{"compound": "Sc3NiPt2Sn3", "space_group": "P-62m", "method": "DFT (r2SCAN)", "quadrupole coupling size (Ni) [MHz]": 11.9, "highest NQR line (Ni) [MHz]": 5.94, "field gradient Vzz (Sn) [×10²¹ V/m²]": -6.58, "field gradient's asymmetry (Sn)": 0.69}
{"compound": "Ce1 K2 Se4 Sr1", "space_group": "P2/m", "method": "r2SCAN+rVV10", "mean Bader charge (K) [e]": 0.80, "mean Bader charge (Sr) [e]": 1.49, "mean Bader charge (Ce) [e]": 1.88, "mean Bader charge (Se) [e]": -1.24}
{"compound": "Rb2BaBi2O7", "space_group": "I4/mmm", "method": "DFT (r2SCAN)", "electrons per atom (filled shells, Bi 6p)": 1.1, "band centre from the Fermi level (filled shells, Bi 6p) [eV]": -3.67, "electrons per atom (filled shells, O 2p)": 5.1, "band centre from the Fermi level (filled shells, O 2p) [eV]": -1.42}
{"compound": "Bi2 Cl2 Se1", "space_group": "C2/m", "method": "r2SCAN+rVV10", "nearest neighbours (Bi–Cl) [Å]": 2.73, "nearest neighbours (Bi–Se) [Å]": 2.79}
{"compound": "Al3 Ni2 Ta1", "space_group": "P4/mmm", "method": "DFT (r2SCAN)", "nearest neighbours (Ni–Al) [Å]": 2.47, "nearest neighbours (Ta–Ta) [Å]": 2.86}
{"compound": "Ag1 Ga3 Ti5", "space_group": "P63/mcm", "method": "DFT (r2SCAN)", "nearest neighbours (Ti–Ga) [Å]": 2.58, "nearest neighbours (Ag–Ag) [Å]": 2.71, "nearest neighbours (Ti–Ti) [Å]": 2.71}
{"compound": "Co1 Cu1 Ga1 Ti1", "space_group": "F-43m", "method": "DFT (r2SCAN)", "wavelength (dip in reflectance) [nm]": 440, "reflectance (dip in reflectance) [%]": 42}
{"compound": "F5 K2 Mo1", "space_group": "C2/c", "method": "r2SCAN+U", "volume [Å³ per atom]": 17.6}